Simulation summary

NO on clean RuAl(110), coverage 1.00 per nm², reacted: split into N (on Al and Ru) and O (on Al and Ru), 1 N-O bond opened by RPBE (remark: the same calculation in r2SCAN+rVV10 missed its lab check; other products may be lower) → reactive adsorption energy from the gas (negative if exothermic) -4.03 eV
amorphous Al2O3 surface bearing 7.2 OH groups per nm², bis(cyclopentadienyl)dihydridomolybdenum adsorbed, surface cell area 1.11 nm², p = 10 Pa by transition-state theory on HSE06-D3(BJ)//r²SCAN+rVV10 (remark: not checked against measurements; one patch of a glass that a learned potential made; the slab has a lower form) → log10 θeq of the intact molecule at 250 °C, neglecting reactions -2.5
AlN in P63mc, I2-type BSF on (0001), ε∥ = +2% (biaxial, in-plane, tension positive) by HSE06 on r²SCAN geometries → electron potential-energy step across the fault, towards the cation face -0.722 eV
gas-phase reaction BH2(NMe2) → BH + HNMe2 by r²SCAN-D4//PBE0-D3(BJ) (remark: not checked against measurements; the program warned about an electronic state) → molar enthalpy of reaction, Δ_rH_m, at 298 K 533.3 kJ/mol